Calculated properties

According to r2SCAN-D4//ωB97X-D3(BJ), the gas-phase ion-pair formation e⁻ + IrCp(C2Me2)(CO) → IrCp(C2Me2)⁻ + CO⁺ + e⁻ (C2Me2: 2-butyne) (remark: not checked against measurements) has a thermodynamic threshold (T = 0 K) of 15.24 eV.
At the CCSD(T)//ωB97X-D3(BJ) level, the gas-phase ion-pair formation e⁻ + nPrCOOH → CH2C(O)OH⁻ + C2H5⁺ + e⁻ (parent molecule: butyric acid) (remark: not checked against measurements) shows a thermodynamic threshold (T = 0 K) of 9.97 eV.
At the B2GP-PLYP-D3(BJ)//ωB97X-D3(BJ) level, the gas-phase dissociative ionization e⁻ + InMe(OtBu) → In(OtBu) + CH3⁺ + 2 e⁻ (remark: not checked against measurements) shows a thermodynamic threshold (T = 0 K) of 10.33 eV.
At the B2GP-PLYP-D3(BJ)//ωB97X-D3(BJ) level, the Cl-loss channel forming Ti(SiCl3)Cl2⁻ in DEA to gaseous Ti(SiCl3)Cl3 (remark: not checked against measurements) shows a thermodynamic threshold (T = 0 K) of 1.69 eV.
According to r2SCAN-D4//ωB97X-D3(BJ), the gas-phase dissociative electron attachment e⁻ + GaH2(NMe2) → GaH2 + NMe2⁻ (remark: not checked against measurements) has a thermodynamic threshold (T = 0 K) of 2.82 eV.
At the B2GP-PLYP-D3(BJ)//ωB97X-D3(BJ) level, Cl⁻ loss from gaseous GaCl3(thf) upon electron attachment to leave GaCl2(thf) (thf: tetrahydrofuran) (remark: not checked against measurements) shows a thermodynamic threshold (T = 0 K) of 1.00 eV.
At the ωB97M-V//ωB97X-D3(BJ) level, the gas-phase dissociative ionization e⁻ + SiEtF3 → SiEtF2⁺ + F + 2 e⁻ (remark: not checked against measurements) shows a thermodynamic threshold (T = 0 K) of 14.42 eV.
According to ωB97M-V//ωB97X-D3(BJ), the gas-phase dissociative electron attachment e⁻ + Ti(OEt)2 → Ti(OEt)⁻ + OEt (remark: not checked against measurements; a structure keeps a stray imaginary mode) has a thermodynamic threshold (T = 0 K) of 4.06 eV.
At the ωB97M-V//ωB97X-D3(BJ) level, the gas-phase dissociative electron attachment e⁻ + Ru(NMe2) → Ru⁻ + NMe2 (remark: not checked against measurements; an atom's spin-orbit lowering may be too small) shows a thermodynamic threshold (T = 0 K) of 1.38 eV.
At the r2SCAN-D4//ωB97X-D3(BJ) level, the CBr⁺ + Br + 2e⁻ channel in electron ionization of gaseous CBr2 shows a thermodynamic threshold (T = 0 K) of 11.71 eV.
At the B2GP-PLYP-D3(BJ)//ωB97X-D3(BJ) level, the ionizing collision of an electron with a free CrS2 molecule producing CrS + S⁺ + 2e (remark: not checked against measurements; an electronic state is unsure) shows a thermodynamic threshold (T = 0 K) of 12.98 eV.
According to B2GP-PLYP-D3(BJ)//ωB97X-D3(BJ), the ionizing collision of an electron with a free MoO2Cl2(OH2) molecule producing MoOCl2(OH2) + O⁺ + 2e (remark: not checked against measurements) has a thermodynamic threshold (T = 0 K) of 19.67 eV.
At the ωB97M-V//ωB97X-D3(BJ) level, the ionizing collision of an electron with a free SnF3Br molecule producing SnF3 + Br⁺ + 2e (remark: not checked against measurements) shows a thermodynamic threshold (T = 0 K) of 14.67 eV.
At the B2GP-PLYP-D3(BJ)//ωB97X-D3(BJ) level, the Cl⁻ + WF⁺ ion-pair channel of gas-phase WFCl under electron impact (remark: not checked against measurements; a ground state's spin is unsure) shows a thermodynamic threshold (T = 0 K) of 9.43 eV.
At the CCSD(T)//ωB97X-D3(BJ) level, the CF2OCFCF2⁺ + F + 2e⁻ channel in electron ionization of gas-phase CF3OCF=CF2 (parent molecule: perfluoro(methyl vinyl ether)) shows a thermodynamic threshold (T = 0 K) of 13.53 eV.
According to B2GP-PLYP-D3(BJ)//ωB97X-D3(BJ), the gas-phase dissociative ionization e⁻ + GaMe2(Me-amd) → GaMe2 + Me-amd⁺ (rearranged) + 2 e⁻ (Me-amd: N,N'-dimethylacetamidinato) (remark: not checked against measurements) has a thermodynamic threshold (T = 0 K) of 12.44 eV.